DFT results

r2SCAN with spin–orbit coupling predicts that Mn2Fe2Ni2GaAl (P-4m2, no. 115) has a Fe orbital moment for magnetization along the b axis of 0.035 μ_B and a m_orb(Fe) for M ∥ a of 0.035 μ_B.
HSE06 with spin–orbit coupling predicts that conduction electrons in β-sodium disulphide has a Seebeck coefficient at 600 K and a carrier concentration of 1e+21 cm⁻³ of -46 uV/K.
r2SCAN meta-GGA gives GeSi3 (P-4m2) (remark: signs depend on the cell's orientation) an electronic contribution to the Pockels coefficient r13 of -0.04 pm/V and an electronic contribution to the Pockels coefficient r51 of -0.04 pm/V.
r2SCAN with spin–orbit coupling gives Hf2Fe3Pt (P63/mmc, no. 194) a magnetocrystalline anisotropy K of -2.75 MJ/m³ and a MCA energy of -0.52 meV per magnetic atom.
r2SCAN with spin–orbit coupling gives Ti4VCo5 (P4/mmm, no. 123) an orbital moment per V atom (M ∥ c) of 0.005 μ_B.
r2SCAN+rVV10 with HSE06 band edges gives the cubic PbSe (110)/cubic InAs (110) interface an electron barrier from InAs into PbSe of -0.02 eV.
r2SCAN meta-GGA predicts that Li3SrMnN3 (R-3, no. 148) has a critical temperature for antiferromagnetic order of 29 K, a molecular-field ordering temperature of 377 K, a Weiss constant θ of -382 K, a magnon bandwidth W of 36 meV and a lowest magnon velocity of 3.3 km/s.
r2SCAN meta-GGA predicts that Mg2Ir5CuB2 (P4/mbm) has an EFG asymmetry (Mg) of 0.01.
r2SCAN+rVV10 with HSE06 band edges predicts that tetragonal Ta2B (001) on an orthorhombic CsPbBr3 (010) substrate (remark: this method failed a lab check: a barrier's change between two metals on one substrate) has a barrier height ΦBn of 0.50 eV.
r2SCAN meta-GGA gives Cr4RuIr3 (I4/mmm, no. 139) an unsigned quadrupole coupling constant (QCC) of Ru of 22.5 MHz and a highest Ru NQR frequency of 6.76 MHz.
r2SCAN+rVV10 with HSE06 band edges predicts that Ni(001) on SiO2(111) (α-cristobalite structure) has a barrier height ΦBn of 4.41 eV. In experiments on Ni on SiO2, the Schottky barrier for electrons is 3.65 eV (metal Fermi level to SiO2 conduction band edge, MOS structure).
r2SCAN with spin–orbit coupling predicts that TiCoPdSn (I-4m2, no. 119) has a magnetocrystalline anisotropy K of 0.24 MJ/m³, a MCA energy of 0.092 meV per magnetic atom, an anisotropy field of 2.6 T, a magnetic hardness parameter κ of 2.40 and a theoretical limit of the magnetic energy product (BH)_max of 10 kJ/m³.